[DFT-PBEsol] intermetallic PdAu2Sn2 [C2/c], neutral Pd self-interstitial (Pd_i), 30-atom cell: density of states within about 0.4 eV of the Fermi level = 0.348 states/eV per atom
[rVV10] VHf3S4Se4 [Pm], P at the Se position (P_Se) (site 3 of 4), 12.5% P: density of states within about 0.4 eV of the Fermi level = 0.284 states/eV per atom, spin polarisation near the Fermi level = 47.86 %, net spin moment of the cell = 1.068 μB, largest spin moment on one atom = 0.670 μB